At the r2SCAN+D3(BJ)-ATM level, MgSe4Zn3 [Pm] (remark: without LO-TO splitting) shows a highest-frequency Γ mode without LO–TO splitting of 309 cm⁻¹.
At the DFT-PBEsol level, BaF6Fr2Sr [Fm-3m] (+1% biaxial strain parallel to (111)) (remark: without LO-TO splitting) shows a highest-frequency Γ mode without LO–TO splitting of 422 cm⁻¹.